Calculations on Mo(CO)6 adsorbed on a full inhibitor layer of butyl(dimethylamino)dimethylsilane (bound by SiMe2(nBu)(NMe2) + H* → SiC6H15* + C2H7N; 2.1 per nm²) on amorphous SiO2 with 4.1×10¹⁴ OH/cm² (1.45 nm² supercell, gas pressure 10 Pa) with transition-state theory on optB88-vdW//r2SCAN+rVV10 (remark: not checked against measurements; one patch of a glass that a learned potential made; the slab has a lower form; with estimated vibrations) yield a log₁₀ of the equilibrium fractional surface coverage of the undissociated molecule at 250 °C, reactions excluded of -7.5.